| Formula | Space group | Functional | Mean atomic volume [Å^3/atom] |
|---|---|---|---|
| Cu3RhO6 | R3 | r2SCAN | 9.7 |
| Mn-Pd-Au compound Mn3Pd3Au2 | Pmmm | r2SCAN | 15.5 |